Relaxed structures from a DFT study of the reaction N-H* + N-Sn(NMe2)3* → (N)2Sn(NMe2)2* + HNMe2 (later ligand exchange; following N-H* + Sn(NMe2)4 → N-Sn(NMe2)3* + HNMe2; the grafted Sn is bonded to one NH of the surface) on β-Si3N4(0001) with 6.0 NH2 and 6.0 NH per nm²

They can include metastable forms, forms that only their symmetry keeps from distorting, and reference structures, such as a clean host or a free molecule. Many lattices were held, and may come from another functional. Learned potentials proposed many of the starting structures, and made any amorphous part.

A slab (4 C, 55 H, 71 N, 45 Si and 1 Sn atoms), relaxed in r2SCAN+rVV10 with the first 60 atoms held:
176
Lattice="13.1581 0 0 -6.5791 11.3953 0 0 0 27.5" pbc="T T F"
H 10.907 0.976 6
H 6.859 1.361 6
H 1.971 1.461 6
H 4.328 4.775 6
H 0.28 5.159 6
H 8.55 5.26 6
H -2.251 8.573 6
H 6.859 8.958 6
H 1.971 9.058 6
H 4.546 1.866 6.36
H -0.657 2.727 6.36
H 9.268 3.005 6.359
H -2.033 5.664 6.36
H 5.922 6.525 6.36
H 2.69 6.803 6.359
H 4.546 9.463 6.36
H -0.657 10.323 6.36
H -3.89 10.602 6.359
N 8.772 0 7.197
Si 10.487 0.212 7.197
Si 7.731 1.378 7.197
Si 1.52 2.207 7.197
N -0.203 2.392 7.197
N 4.609 2.426 7.197
N 8.752 2.779 7.197
N 2.193 3.798 7.197
Si 3.908 4.011 7.197
Si 1.152 5.177 7.197
Si 8.099 6.006 7.197
N -1.97 6.225 7.197
N 6.376 6.19 7.197
N 2.173 6.577 7.197
N -4.386 7.597 7.197
Si -2.672 7.809 7.197
Si 7.731 8.975 7.197
Si 1.52 9.804 7.197
N -0.203 9.989 7.197
N 4.609 10.023 7.197
N -4.406 10.375 7.197
N 4.386 0 8.649
N 10.985 1.02 8.649
N 1.97 1.372 8.649
N 6.782 1.406 8.649
Si 5.059 1.591 8.649
Si -1.152 2.42 8.649
Si 9.251 3.586 8.649
N -2.193 3.798 8.649
N 4.406 4.818 8.649
N 0.203 5.205 8.649
N 8.549 5.171 8.649
Si -1.52 5.39 8.649
Si 5.427 6.218 8.649
Si 2.672 7.384 8.649
N 4.386 7.597 8.649
N -2.173 8.617 8.649
N 1.97 8.969 8.649
N 6.782 9.003 8.649
Si 5.059 9.188 8.649
Si -1.152 10.017 8.649
Si -3.908 11.183 8.649
Si 10.491 0.199 10.103
Si 7.74 1.391 10.104
Si 1.501 2.208 10.1
N -0.222 2.387 10.096
N 4.619 2.416 10.09
N 8.765 2.791 10.092
N 2.194 3.796 10.124
Si 3.913 3.998 10.098
Si 1.161 5.186 10.1
Si 8.089 6.008 10.102
N -1.957 6.213 10.098
N 6.363 6.192 10.093
N 2.182 6.589 10.093
N -4.383 7.6 10.132
Si -2.662 7.796 10.104
Si 7.737 8.986 10.102
Si 1.504 9.803 10.103
N -0.222 9.993 10.097
N 4.613 10.005 10.099
N -4.402 10.388 10.092
N 2.192 11.391 10.128
Si 5.083 1.596 11.549
Si 9.258 3.606 11.549
Si -1.193 10.021 11.538
Si -3.922 11.203 11.548
N 4.372 0.015 11.626
N 10.986 0.991 11.562
N 1.94 1.372 11.551
N 6.8 1.425 11.557
Si -1.165 2.397 11.562
N -2.182 3.798 11.644
N 4.415 4.798 11.552
N 0.225 5.214 11.554
N 8.544 5.18 11.552
Si -1.493 5.384 11.559
Si 5.42 6.203 11.555
Si 2.663 7.391 11.559
N -2.16 8.599 11.562
N 1.921 8.959 11.568
N 6.794 9.016 11.559
Si 5.072 9.178 11.559
N 4.383 7.592 11.652
N -0.163 2.4 12.946
N 4.557 2.446 12.931
N 8.764 2.737 12.923
N 6.433 6.216 12.931
N -1.969 6.266 12.942
N 2.202 6.494 12.944
N 4.536 10.039 12.939
N -4.398 10.318 12.931
Si 10.454 0.223 13.028
Si 7.731 1.391 13.039
Si 1.532 2.199 13.016
Si 3.896 4.015 13.008
Si 1.143 5.143 13.023
Si 8.13 5.999 13.023
Si -2.664 7.822 13.035
Si 7.733 8.953 13.016
Si 1.501 9.815 13.02
N -0.215 10.11 12.954
N 2.197 3.782 13.161
N -4.375 7.593 13.178
N 2.172 11.39 13.158
H -0.49 10.96 13.455
H 4.128 1.812 13.607
H 9.489 2.732 13.64
H -0.507 3.078 13.628
H 2.997 6.37 13.579
H 6.084 6.875 13.626
H -3.641 10.29 13.614
H -2.278 5.64 13.684
H 4.274 9.416 13.697
H 1.928 7.935 14.309
N 10.885 1.104 14.44
N 2.105 1.366 14.421
N 4.331 4.927 14.412
N 0.175 5.008 14.443
N 8.674 5.174 14.434
N 6.737 8.902 14.43
N 6.812 1.432 14.466
H 6.035 2.07 14.535
N -2.206 8.692 14.457
N 1.622 8.893 14.475
H 1.764 0.426 14.569
H 11.855 1.316 14.619
H 8.337 4.235 14.607
H 5.316 5.111 14.557
H 6.134 9.695 14.605
H -0.316 5.811 14.828
H 6.763 0.655 15.132
H 0.717 4.599 15.196
H -2.851 8.438 15.202
Sn -0.304 8.86 15.204
H 10.375 0.859 15.278
H 2.069 1.909 15.274
H 3.887 4.618 15.267
H 8.671 5.728 15.28
H 7.226 8.629 15.273
H -2.346 11.101 15.831
N -0.362 10.603 16.297
H 1.85 7.056 16.418
N -0.24 7.251 16.5
C -1.646 11.162 16.67
H 5.045 0.832 16.932
H -2.297 7.318 16.929
C 1.02 6.876 17.105
H 1.556 10.229 17.056
H 1.021 5.802 17.361
C -1.349 7.052 17.407
C 0.604 10.663 17.38
H -2.106 10.663 17.543
H 7.371 0.313 17.667
H -1.425 5.992 17.7
H 1.233 7.425 18.04
H -1.265 7.639 18.34
H 0.272 10.128 18.289

A slab (4 C, 55 H, 71 N, 45 Si and 1 Sn atoms), relaxed in r2SCAN+rVV10 with the first 60 atoms held:
176
Lattice="13.1581 0 0 -6.5791 11.3953 0 0 0 27.5" pbc="T T F"
H 10.907 0.976 6
H 6.859 1.361 6
H 1.971 1.461 6
H 4.328 4.775 6
H 0.28 5.159 6
H 8.55 5.26 6
H -2.251 8.573 6
H 6.859 8.958 6
H 1.971 9.058 6
H 4.546 1.866 6.36
H -0.657 2.727 6.36
H 9.268 3.005 6.359
H -2.033 5.664 6.36
H 5.922 6.525 6.36
H 2.69 6.803 6.359
H 4.546 9.463 6.36
H -0.657 10.323 6.36
H -3.89 10.602 6.359
N 8.772 0 7.197
Si 10.487 0.212 7.197
Si 7.731 1.378 7.197
Si 1.52 2.207 7.197
N -0.203 2.392 7.197
N 4.609 2.426 7.197
N 8.752 2.779 7.197
N 2.193 3.798 7.197
Si 3.908 4.011 7.197
Si 1.152 5.177 7.197
Si 8.099 6.006 7.197
N -1.97 6.225 7.197
N 6.376 6.19 7.197
N 2.173 6.577 7.197
N -4.386 7.597 7.197
Si -2.672 7.809 7.197
Si 7.731 8.975 7.197
Si 1.52 9.804 7.197
N -0.203 9.989 7.197
N 4.609 10.023 7.197
N -4.406 10.375 7.197
N 4.386 0 8.649
N 10.985 1.02 8.649
N 1.97 1.372 8.649
N 6.782 1.406 8.649
Si 5.059 1.591 8.649
Si -1.152 2.42 8.649
Si 9.251 3.586 8.649
N -2.193 3.798 8.649
N 4.406 4.818 8.649
N 0.203 5.205 8.649
N 8.549 5.171 8.649
Si -1.52 5.39 8.649
Si 5.427 6.218 8.649
Si 2.672 7.384 8.649
N 4.386 7.597 8.649
N -2.173 8.617 8.649
N 1.97 8.969 8.649
N 6.782 9.003 8.649
Si 5.059 9.188 8.649
Si -1.152 10.017 8.649
Si -3.908 11.183 8.649
N 8.774 0.003 10.128
Si 10.496 0.201 10.1
Si 7.738 1.393 10.106
Si 1.508 2.213 10.1
N -0.216 2.399 10.092
N 4.62 2.414 10.099
N 8.759 2.796 10.1
N 2.195 3.802 10.13
Si 3.915 4 10.105
Si 1.158 5.189 10.104
Si 8.084 6.007 10.101
N -1.962 6.211 10.095
N 6.36 6.189 10.095
N 2.184 6.589 10.098
N 8.768 7.597 10.124
Si -2.671 7.793 10.097
Si 7.737 8.989 10.101
Si 1.511 9.81 10.095
N -0.215 9.988 10.084
N 4.615 10.008 10.096
N -4.403 10.393 10.095
N 11.003 1.006 11.545
N -2.186 8.605 11.543
N 1.971 8.974 11.547
Si -1.18 10.003 11.523
N 4.382 0.004 11.646
N 1.96 1.388 11.555
N 6.795 1.417 11.564
Si 5.078 1.592 11.565
Si -1.158 2.416 11.556
Si 9.242 3.608 11.564
N 4.414 4.801 11.559
N 0.221 5.225 11.561
N 8.535 5.183 11.556
Si -1.501 5.391 11.561
Si 5.42 6.204 11.558
Si 2.671 7.396 11.56
N 6.793 9.017 11.554
Si 5.074 9.18 11.556
Si -3.917 11.206 11.555
N -2.195 3.803 11.656
N 4.389 7.593 11.651
N -0.143 2.438 12.93
N 6.426 6.218 12.938
N -2.007 6.266 12.94
N -0.165 9.988 12.882
N 4.564 10.049 12.936
N -4.415 10.335 12.938
Si 10.5 0.238 13.013
Si 7.722 1.372 13.031
Si 1.549 2.228 13.015
N 4.598 2.458 12.962
N 8.725 2.75 12.955
Si 3.916 4.032 13.031
Si 1.151 5.181 13.028
Si 8.121 6.016 13.019
N 2.15 6.572 12.964
Si -2.679 7.836 13.018
Si 7.721 8.966 13.017
Si 1.531 9.803 12.988
N 8.788 0.007 13.12
N 2.208 3.818 13.179
N -4.386 7.607 13.174
H 4.176 1.832 13.65
H 9.485 2.692 13.638
H -0.487 3.114 13.614
H -2.425 5.637 13.628
H 6.077 6.885 13.626
H -3.653 10.284 13.616
H -0.582 10.586 13.59
H 2.879 6.563 13.677
H 4.21 9.434 13.665
N 10.926 1.146 14.4
N 2.114 1.392 14.424
N 4.347 4.941 14.436
N 0.146 5.089 14.432
N 8.687 5.196 14.431
N -2.277 8.743 14.43
N 6.724 8.897 14.43
H 1.785 0.443 14.546
N 6.937 1.123 14.548
H 11.902 1.379 14.517
H 8.372 4.247 14.583
H 5.331 5.117 14.586
H -0.523 5.835 14.567
N 1.903 9.287 14.604
H 6.091 9.669 14.591
H -1.322 8.917 14.716
H 6.179 1.691 14.9
H 1.454 8.42 14.897
H -2.837 8.506 15.239
H 10.472 0.863 15.274
H 2.017 1.925 15.279
H 3.898 4.621 15.285
H 0.644 4.882 15.288
H 8.642 5.745 15.279
H 7.222 8.652 15.276
Sn 1.192 10.97 15.61
H 4.709 0.083 15.93
N -0.381 10.218 16.712
N 9.314 0.244 16.777
H 3.665 9.763 16.855
C -1.578 11.019 16.878
H 8.494 2.163 16.974
H -2.415 10.377 17.195
C 3.545 10.658 17.473
H 5.099 0.42 17.64
C 9.081 1.445 17.556
H 4.548 11.067 17.669
H 10.039 1.927 17.803
H 0.882 8.914 17.774
C -0.002 9.541 17.938
H -0.814 8.881 18.277
H 3.122 10.354 18.446
H 8.555 1.257 18.509
H 0.226 10.228 18.774
